- a 2-atom Al cluster on α-cristobalite SiO2(101) with 2.4 OSiMe3 and 2.4 OH per nm², unreacted with the surface: HSE06+D3(BJ)//r2SCAN+rVV10 (remark: the same calculation in r2SCAN+rVV10 missed its lab check; may include a change of the surface itself; an atom lies within the surface; the flat form isn't level) heaped or upright form energy, taken relative to the flat-lying form -0.07 eV